Simulation summary

Task: estimate the HSE06 + SOC result for holes in BaAl2Se4 (Cccm).
Answer: Seebeck coefficient at 600 K (doping 1e+18 per cm³) 661 μV/K, Seebeck coefficient at 600 K (doping 1e+19 per cm³) 464 μV/K, Seebeck coefficient at 600 K (doping 1e+20 per cm³) 272 μV/K and Seebeck coefficient at 600 K (doping 1e+21 per cm³) 104 μV/K

Q: What does r2SCAN + SOC give for negative charge carriers (e⁻) in half-Heusler SnAuTm (remark: The undoped crystal's own electrons and holes change the coefficient by 10 μV/K or more up to 10²⁰ per cm³ at 300 K, up to 10²⁰ at 600 K and up to 10²⁰ at 900 K, and the second set's often at heavier doping and lower temperature too. Those values hang on the overlap, and on giving electrons and holes the same relaxation time. r2SCAN can close a real gap. In the DFT code and without spin-orbit coupling, HSE06 gives these bands a gap of 0.19 eV)?
A: The Seebeck coefficient at 600 K (doping 1e+18 per cm³) is -39 μV/K, the Seebeck coefficient at 600 K (doping 1e+19 per cm³) is -45 μV/K, the Seebeck coefficient at 600 K (doping 1e+20 per cm³) is -93 μV/K and the Seebeck coefficient at 600 K (doping 1e+21 per cm³) is -67 μV/K.

Q: What does HSE06 + SOC give for p-type carriers in Nb$_{2}$Cs$_{5}$S$_{4}$Cl$_{9}$ (Immm, No. 71)?
A: The Seebeck coefficient at 600 K (doping 1e+18 per cm³) is 689 μV/K, the Seebeck coefficient at 600 K (doping 1e+19 per cm³) is 490 μV/K, the Seebeck coefficient at 600 K (doping 1e+20 per cm³) is 290 μV/K and the Seebeck coefficient at 600 K (doping 1e+21 per cm³) is 69 μV/K.

Task: estimate the HSE06 + SOC result for p-type carriers in Ni2In-type SrH$_{2}$.
Answer: Seebeck coefficient at 600 K (doping 1e+18 per cm³) 500 μV/K, Seebeck coefficient at 600 K (doping 1e+19 per cm³) 304 μV/K and Seebeck coefficient at 600 K (doping 1e+20 per cm³) 124 μV/K

Q: What does HSE06 + SOC give for negative charge carriers (e⁻) in Pt$_{4}$SrP$_{6}$ (C2/c, No. 15)?
A: The Seebeck coefficient at 600 K (doping 1e+18 per cm³) is -510 μV/K, the Seebeck coefficient at 600 K (doping 1e+19 per cm³) is -315 μV/K, the Seebeck coefficient at 600 K (doping 1e+20 per cm³) is -143 μV/K and the Seebeck coefficient at 600 K (doping 1e+21 per cm³) is -53 μV/K.

Task: estimate the HSE06 + SOC result for negative charge carriers (e⁻) in CdSeO$_{4}$ (Pmn2$_{1}$, No. 31).
Answer: Seebeck coefficient at 600 K (doping 1e+18 per cm³) -451 μV/K, Seebeck coefficient at 600 K (doping 1e+19 per cm³) -258 μV/K and Seebeck coefficient at 600 K (doping 1e+20 per cm³) -95 μV/K

Task: estimate the r2SCAN + SOC result for negative charge carriers (e⁻) in Bi$_{2}$Se$_{3}$O$_{10}$ (C2/c, No. 15).
Answer: Seebeck coefficient at 600 K (doping 1e+18 per cm³) -735 μV/K, Seebeck coefficient at 600 K (doping 1e+19 per cm³) -536 μV/K, Seebeck coefficient at 600 K (doping 1e+20 per cm³) -339 μV/K and Seebeck coefficient at 600 K (doping 1e+21 per cm³) -151 μV/K

Task: estimate the HSE06 + SOC result for negative charge carriers (e⁻) in Ga$_{2}$MgBa$_{2}$P$_{4}$ (C2/m, No. 12).
Answer: Seebeck coefficient at 600 K (doping 1e+18 per cm³) -619 μV/K, Seebeck coefficient at 600 K (doping 1e+19 per cm³) -422 μV/K, Seebeck coefficient at 600 K (doping 1e+20 per cm³) -229 μV/K and Seebeck coefficient at 600 K (doping 1e+21 per cm³) -45 μV/K

Task: estimate the r2SCAN + SOC result for p-type carriers in Ga$_{2}$Se$_{5}$ (C2/m, No. 12).
Answer: Seebeck coefficient at 600 K (doping 1e+18 per cm³) 651 μV/K, Seebeck coefficient at 600 K (doping 1e+19 per cm³) 454 μV/K, Seebeck coefficient at 600 K (doping 1e+20 per cm³) 264 μV/K and Seebeck coefficient at 600 K (doping 1e+21 per cm³) 100 μV/K

Task: estimate the HSE06 + SOC result for p-type carriers in GaAgOS (P2$_{1}$/c, No. 14).
Answer: Seebeck coefficient at 600 K (doping 1e+18 per cm³) 773 μV/K, Seebeck coefficient at 600 K (doping 1e+19 per cm³) 574 μV/K, Seebeck coefficient at 600 K (doping 1e+20 per cm³) 376 μV/K and Seebeck coefficient at 600 K (doping 1e+21 per cm³) 179 μV/K

Task: estimate the HSE06 + SOC result for negative charge carriers (e⁻) in ordered Ga$_{0.25}$Al$_{0.75}$N (Pmn2$_{1}$, No. 31).
Answer: Seebeck coefficient at 600 K (doping 1e+18 per cm³) -426 μV/K, Seebeck coefficient at 600 K (doping 1e+19 per cm³) -234 μV/K and Seebeck coefficient at 600 K (doping 1e+20 per cm³) -82 μV/K

Task: estimate the HSE06 + SOC result for electrons in Mg5ZnN4 (Pmmn).
Answer: Seebeck coefficient at 600 K (doping 1e+18 per cm³) -377 μV/K, Seebeck coefficient at 600 K (doping 1e+19 per cm³) -189 μV/K and Seebeck coefficient at 600 K (doping 1e+20 per cm³) -60 μV/K

Q: What does r2SCAN + SOC give for p-type carriers in HfS$_{2}$ (R-3m, No. 166) (remark: The undoped crystal's own electrons and holes change the coefficient by 10 μV/K or more up to 10¹⁸ per cm³ at 900 K, and the second set's often at heavier doping and lower temperature too. Those values hang on the gap, and on giving electrons and holes the same relaxation time. r2SCAN usually makes a gap too narrow. HSE06 gives these bands a gap of 1.75 eV)?
A: The Seebeck coefficient at 600 K (doping 1e+18 per cm³) is 682 μV/K, the Seebeck coefficient at 600 K (doping 1e+19 per cm³) is 484 μV/K, the Seebeck coefficient at 600 K (doping 1e+20 per cm³) is 287 μV/K and the Seebeck coefficient at 600 K (doping 1e+21 per cm³) is 107 μV/K.

Task: estimate the hybrid DFT (HSE06) result for p-type carriers in half-Heusler PdErSb.
Answer: Seebeck coefficient at 600 K (doping 1e+18 per cm³) 255 μV/K, Seebeck coefficient at 600 K (doping 1e+19 per cm³) 295 μV/K and Seebeck coefficient at 600 K (doping 1e+20 per cm³) 129 μV/K

Q: What does r2SCAN + SOC give for negative charge carriers (e⁻) in tetragonal WBaO$_{4}$?
A: The Seebeck coefficient at 600 K (doping 1e+18 per cm³) is -797 μV/K, the Seebeck coefficient at 600 K (doping 1e+19 per cm³) is -599 μV/K, the Seebeck coefficient at 600 K (doping 1e+20 per cm³) is -401 μV/K and the Seebeck coefficient at 600 K (doping 1e+21 per cm³) is -207 μV/K.

Task: estimate the HSE06 + SOC result for negative charge carriers (e⁻) in GaF$_{3}$ (Cmcm, No. 63).
Answer: Seebeck coefficient at 600 K (doping 1e+18 per cm³) -495 μV/K, Seebeck coefficient at 600 K (doping 1e+19 per cm³) -299 μV/K and Seebeck coefficient at 600 K (doping 1e+20 per cm³) -125 μV/K